- ScRu2SiC (Cmcm): r²SCAN mean imaginary part of the interband dielectric function from 800 to 2500 nm 31
- Ni2ZrSi (P63/mmc): r²SCAN mean imaginary part of the interband dielectric function from 800 to 2500 nm 23
- Ca3Zn2Ga9 (Immm): r²SCAN mean imaginary part of the interband dielectric function from 800 to 2500 nm 42
- La2Ir4Ge3P (P-4m2): r²SCAN mean imaginary part of the interband dielectric function from 800 to 2500 nm 34
- La2Ir4GaSn3 (P-4m2): r²SCAN mean imaginary part of the interband dielectric function from 800 to 2500 nm 32
- Ni2AuGa2 (P4/mbm): r²SCAN mean imaginary part of the interband dielectric function from 800 to 2500 nm 25
- TiPd4Cu5 (P-1): r²SCAN mean imaginary part of the interband dielectric function from 800 to 2500 nm 42
- Y7S8 (Fm-3m): r²SCAN mean imaginary part of the interband dielectric function from 800 to 2500 nm 5.2
- TiVMnN (I4mm): r²SCAN mean imaginary part of the interband dielectric function from 800 to 2500 nm 26
- Hf3WAl8 (R3m): r²SCAN mean imaginary part of the interband dielectric function from 800 to 2500 nm 39
- Ti2Pt8Ge (Immm): r²SCAN mean imaginary part of the interband dielectric function from 800 to 2500 nm 37
- TmIrGe (Pnma): r²SCAN mean imaginary part of the interband dielectric function from 800 to 2500 nm 22
- CoPd5P (P4/mmm): r²SCAN mean imaginary part of the interband dielectric function from 800 to 2500 nm 35
- Zr8O3N2 (C2/m): r²SCAN mean imaginary part of the interband dielectric function from 800 to 2500 nm 30
- La3SiN (P4/mbm): r²SCAN+rVV10 mean imaginary part of the interband dielectric function from 800 to 2500 nm 19
- Ag5Au4In (C2/m): r²SCAN mean imaginary part of the interband dielectric function from 800 to 2500 nm 28
- NbRhTe5 (Cmcm): r²SCAN+rVV10 mean imaginary part of the interband dielectric function from 800 to 2500 nm 20
- Y2Rh2Al (Immm): r²SCAN mean imaginary part of the interband dielectric function from 800 to 2500 nm 33
- Au8Zn3Al2 (Cmmm): r²SCAN mean imaginary part of the interband dielectric function from 800 to 2500 nm 45
- CrMnFe2 (Immm): r²SCAN mean imaginary part of the interband dielectric function from 800 to 2500 nm 27
- Y6GaTe5 (C2/m): r²SCAN+rVV10 mean imaginary part of the interband dielectric function from 800 to 2500 nm 6.7
- hcp Pt: r²SCAN mean imaginary part of the interband dielectric function from 800 to 2500 nm 50
- CaLaPt10 (Pmmm): r²SCAN mean imaginary part of the interband dielectric function from 800 to 2500 nm 47
- Rh3Zn2Ga (Cmmm): r²SCAN mean imaginary part of the interband dielectric function from 800 to 2500 nm 13